Formula & Space group & Case & Theory & Result \\
\hline
ZrNbO4 & P-4m2, #115 & +0.5% equibiaxial strain in (100) & DFT (PBE) & density of states within about 0.2 eV of the Fermi level 0.653 states/eV per atom; energy relative to the unstrained cell 0.348 meV/atom; mean in-plane stress, positive in tension 1.302 GPa \\
AuScAg2 & Fm-3m & - & DFT (PBEsol) & density of states within about 0.2 eV of the Fermi level 0.630 states/eV per atom; mean Fermi velocity 5.527 10⁵ m/s \\